DFT results

| compound | case | functional | remark | result |
|---|---|---|---|---|
| Cl:Si(111) surface | reaction P(SiH3)3(g) + Cl* → P(SiH3)2* + SiH3Cl(g) (exchange with a surface group; the two bonds swap partners) at a surface Si atom, in-plane supercell area of 1.15 nm² | transition-state theory on rev-vdW-DF2//r²SCAN+rVV10 | not checked against measurements | log10 of the number of barrier crossings per second per free site from the gas at 1 Torr and 400 °C -21.1; log10 of the number of barrier crossings per second per free site from the gas at 1 Torr and 600 °C -16.7; log10 of the number of barrier crossings per second per free site from the gas at 1 Torr and 800 °C -13.9; log10 of the number of barrier crossings per second per free site from the gas at 1 Torr and 1000 °C -12.0; log10 surface reaction rate constant (s⁻¹, from the adsorbed state, 400 °C) -12.7; log10 surface reaction rate constant (s⁻¹, from the adsorbed state, 600 °C) -7.9 |
| (0001)-oriented α-quartz (SiO2) with 9.7 × 10¹⁴ geminal surface hydroxyls per cm² | etch step (*O)SiF3 + HBr(g) → *OH + SiBrF3(g) (HBr breaking the last Si-O back bond; once the site has reacted with 1 HF), simulation cell of 1.44 nm² | transition-state theory on RPBE//r²SCAN+rVV10 | r2SCAN+rVV10 missed its lab check on barriers | decadic logarithm of the barrier-crossing frequency per vacant site in s⁻¹ from the gas at 1 Torr and 25 °C -30.4; decadic logarithm of the barrier-crossing frequency per vacant site in s⁻¹ from the gas at 1 Torr and 250 °C -16.5; decadic logarithm of the barrier-crossing frequency per vacant site in s⁻¹ from the gas at 1 Torr and 600 °C -9.0 |
| bare (0001) face of beta-phase Si3N4 | etch step CF4(g) → CF2 (on 1 N) + 2 F (each on 1 Si) (CF4 breaking its C-F bond), surface area of 1.50 nm² per cell | transition-state theory on rev-vdW-DF2//r²SCAN+rVV10 | not checked against measurements; the surface is metastable, as it has a lower form | common logarithm of the reaction frequency per free site in s⁻¹ at 25 °C, gas supplied at 1 Torr -0.5; common logarithm of the reaction frequency per free site in s⁻¹ at 250 °C, gas supplied at 1 Torr 0.9; common logarithm of the reaction frequency per free site in s⁻¹ at 600 °C, gas supplied at 1 Torr 1.9; log10 k_ads→TS (s⁻¹) at 25 °C, adsorbed state as reactant 7.4; log10 k_ads→TS (s⁻¹) at 250 °C, adsorbed state as reactant 10.0 |
| Si0.5Ge0.5(100)-(2×1) with its dimer atoms each bearing one F | etch step F2(g) → F (on its neighbour Si and a further Si) + F (on its neighbour Si), with the surface's Si-Si parted (the first reaction of F2 near the Ge-Si dimer bond of (*Si)2(*SiF)GeF), one Ge at the site coordinated before the step to F at 1.74 Å and Si at 2.40, 2.41 and 2.46 Å, 1.22 nm² simulation cell | transition-state theory on r²SCAN+rVV10 | this method missed its lab check on barriers; another bond may react more easily; one random arrangement of the alloy; the saddle may be that of another motion | common logarithm of the reaction frequency per free site in s⁻¹ at 250 °C, gas supplied at 1 Torr 4.7; common logarithm of the reaction frequency per free site in s⁻¹ at 600 °C, gas supplied at 1 Torr 4.3 |